Simulation summary

Task: estimate the DFT-PBEsol result for Nb3Se (space group Pm-3n).
Answer: heat of formation -0.3 eV/atom

Q: What does LAK give for GaIn5P3Sb3 (space group Pmm2, #25) (remark: doubtful: it includes the strain energy of another functional's geometry)?
A: The heat of formation is -0.3 eV/atom.